Calculated properties

compound  symmetry  case  method  result
HoMnPS  P21/m  -  r2SCAN+rVV10  formation enthalpy -1.5 eV per atom
Mn4Rh3Pt  R-3m  (01-15)-oriented surface  r²SCAN  γ_surf 2.1 J/m2
FePd6AlB  P4  -  r²SCAN  B0 178 GPa
δ3-molybdenum mononitride  -  (10-11)-oriented surface  r²SCAN  γ_surf 2.3 J/m2